{"compound": "In₂Tl₂Rb₃CsTe₄", "space_group": "Pm", "method": "DFT-PBEsol", "bulk modulus [GPa]": 15}
{"compound": "In₂AgPS₂", "space_group": "I-4m2", "method": "PET-MAD-S 1.6 (machine-learned potential)", "bulk modulus [GPa]": 57}